1. SiOCH, modeled as methylated amorphous SiO$_{2}$ with 2.8 Si-CH$_{3}$ and 1.4 OH per nm², reaction O-H* + AlEt3 → O-AlEt2* + C2H6 (AlEt3 = triethylaluminium), 1.45 nm² cell, gas at 10 Pa: transition-state theory on HSE06-D3(BJ)//r2SCAN+rVV10 (remark: r2SCAN+rVV10 missed its lab check on sticking probabilities; one patch of a glass that a learned potential made; the slab may have a lower form) Arrhenius activation energy of the reaction from the adsorbed state (250 °C) 0.25 eV, log10 of the rate constant of the reaction from the adsorbed state in s⁻¹ (250 °C) 10.8, log10 of the reverse rate constant in s⁻¹ (250 °C) -4.1, log10 of the reaction probability per collision (250 °C) 0.0
2. β-phase Si$_{3}$N$_{4}$ (0001) facet with areal densities [Cl] = 6.0 nm⁻² and [NH] = 6.0 nm⁻², reaction Cl* + SiMe3(NMe2) → NMe2* + SiMe3Cl (SiMe3(NMe2) = (dimethylamino)trimethylsilane), 1.50 nm² cell, gas at 10 Pa: transition-state theory on rev-vdW-DF2//r2SCAN+rVV10 (remark: this method missed its lab check on sticking probabilities; the saddle covers only part of the step) Arrhenius activation energy of the reaction from the adsorbed state (250 °C) 3.57 eV, log10 of the rate constant of the reaction from the adsorbed state in s⁻¹ (250 °C) -26.5, log10 of the reverse rate constant in s⁻¹ (250 °C) -26.0, log10 of the reaction probability per collision (250 °C) -40.2
3. clean (111) surface of copper, reaction HfCp2Me2 → C12H15Hf* + H* (by C-H scission; HfCp2Me2 = bis(cyclopentadienyl)dimethylhafnium), 0.88 nm² cell, gas at 10 Pa: transition-state theory on rev-vdW-DF2//r2SCAN+rVV10 (remark: this method missed its lab check on sticking probabilities; with estimated vibrations) Arrhenius activation energy of the reaction from the adsorbed state (250 °C) 1.25 eV, log10 of the rate constant of the reaction from the adsorbed state in s⁻¹ (250 °C) -0.5, log10 of the reverse rate constant in s⁻¹ (250 °C) 3.9, log10 of the reaction probability per collision (250 °C) -11.8
4. amorphous Al$_{2}$O$_{3}$ surface with an OH density of 7.2 nm⁻², reaction [C4H7O2]* + Mo(CO)6 → [C4H7O2]Mo(CO)5* + CO at a full inhibitor layer of butanoic acid (bound by nPrCOOH + OH* → C4H7O2* + H2O; 4.5 per nm²), less one molecule per cell,, 1.11 nm² cell, gas at 10 Pa: transition-state theory on r2SCAN+rVV10 (remark: not checked against measurements; an unconfirmed saddle; one patch of a glass that a learned potential made; the reference layer relaxed to a lower form; the slab has a lower form; with estimated vibrations) Arrhenius activation energy of the reaction from the adsorbed state (250 °C) 1.62 eV, log10 of the prefactor of the reaction from the adsorbed state in s⁻¹ (250 °C) 11.4, log10 of the rate constant of the reaction from the adsorbed state in s⁻¹ (250 °C) -4.2, log10 of the reverse rate constant in s⁻¹ (250 °C) 8.8, log10 of the reaction probability per collision (250 °C) -13.1